Computed values

Formula  Theory  Shortest adsorbate-to-substrate Al–Ti bond distance [Å]  Shortest bond from adsorbate Al to surface Al [Å]  Shortest adsorbate-to-substrate O–Al bond distance [Å]  Al–C bond length in the adsorbate [Å]  C–C bond length in the adsorbate [Å]  Al–O bond length in the adsorbate [Å]
surface-bound Al(CH3CH(CH3)O)(CH3) on Al3Ti (110), Al-terminated  rev-vdW-DF2  2.72  2.82  1.88  1.98  1.52  1.88